Simulation summary

With GGA-PBEsol, we obtain for V4As3 [#63] a formation energy of -0.54 eV/atom.

Calculations on Mo2SiO5 [#12] (non-spin-polarized) with r2SCAN meta-GGA yield a formation energy of -2.22 eV/atom.